DFT results

1. orthorhombic Bi2GeO5 [Cmc2_1]: r2SCAN meta-GGA (remark: no self-trapped carrier was found) electron self-trapping energy 0.00 eV, self-trapping energy of an electron on a metal or metalloid 0.00 eV
2. tetragonal Ge3Ni2Zr [I4/mmm]: r2SCAN meta-GGA volume 15.3 Å³/atom